compound, system, theory, remark, C_Q (e²qQ/h) of ¹⁷O [MHz]
non-crystalline InGaZnO₄ formed by cooling at 270 kelvin per picosecond, "O atom (bonded to 2 In, 1 Ga and 1 Zn; 2.85 Å from the defect) at an O vacancy (charge 0; the missing O was bonded to 2 In and 2 Zn; nearest metals Zn at 1.5 Å, Zn at 1.9 Å, In at 1.9 Å, In at 2.4 Å and Ga at 3.5 Å)", LAK on r2SCAN geometries, such values missed their lab check; a learned potential made the glass, -1.69